Crystal  Symmetry  Theory  Remark  Formation enthalpy [eV per atom]
tetragonal BaPt4Si4  I4/m  LDA  doubtful: it includes the strain energy of another functional's geometry  -0.87
monoclinic N3O2Zr8  C2/m  r²SCAN  -  -1.81
Mg2Cu3P  P63/mmc  GGA-PBEsol  -  -0.27
monoclinic AgAuTa16  C2/m  HSE  doubtful: it includes the strain energy of another functional's geometry  -0.01
Ag2SnS2Te  Cmc21  r²SCAN+rVV10+SOC  doubtful: it includes the strain energy of another functional's geometry  -0.25
Pt8CuAg3Ga4  Immm  GGA-PBEsol  -  -0.37
orthorhombic Ca2IrPtSn4  Amm2  GGA-PBEsol  -  -0.69
Cs3RbC4O4  Amm2  MS-B86bl  -  -0.76